First-principles data

TiZn2Sb [I-4m2] by PBEsol => lowest optical phonon at the zone centre (negative if imaginary) 92.33 cm⁻¹, resistivity from phonons at 300 K (in the basal plane) 21.56 μΩ cm, resistivity from phonons at 300 K (along c) 31.68 μΩ cm, electron-phonon coupling constant λ 0.285, electrons' mean free path at 300 K 7.074 nm
MgScPtCu [F-43m] by PBEsol => elastic constant C44 62.70 GPa, Poisson's ratio (Hill average) 0.340, longitudinal speed of sound in a polycrystal 4.492 km/s, transverse speed of sound in a polycrystal 2.212 km/s, elastic Debye temperature 293.1 K
BaSrZnF6 [Imm2] by PBEsol => electron effective mass 0.57 electron masses
Mg2NbPd3 [P4/mmm] by AM05 => formation energy -0.54 eV per atom
CaAuZn2Sn [I4mm], constrained to the CaAuZn2Ge lattice by r2SCAN => lowest optical phonon at the zone centre (negative if imaginary) 36.93 cm⁻¹
CaAu3B [P4mm] by HSE06 => density of states within about 0.2 eV of the Fermi level 0.203 states/eV per atom, shear modulus (Hill average) 15.10 GPa, Young's modulus (Hill average) 43.35 GPa, elastic constant C11 179.9 GPa, elastic constant C12 59.54 GPa, elastic constant C13 85.71 GPa
CaAuAgSi2 [F222] by LDA => density of states within about 0.4 eV of the Fermi level 0.284 states/eV per atom
BaS3 [Aea2], -1.2% uniaxial strain along [010] by PBEsol (remark: doubtful) => mean electronic relative permittivity 5.422, long-wavelength refractive index (mean over directions) 2.329
Ta3N [P-6m2] by r2SCAN+SOC => density of states within about 0.2 eV of the Fermi level 0.772 states/eV per atom, mean Fermi velocity 3.549 10⁵ m/s
Mg2Hg4TeSe5 [Cm] by PET-OMat-S (machine-learned potential) => volume 30.5 Å³ per atom
BaTiN2 [P4/nmm], constrained to the BaHfN2 lattice by HSE06 => calculated smallest direct gap 2.060 eV
CdHfN2 [R-3m], ε_biax = -1.6% in the (0001) plane by r2SCAN+SOC => energy relative to the unstrained cell 9.507 meV/atom, mean in-plane stress, positive in tension -7.681 GPa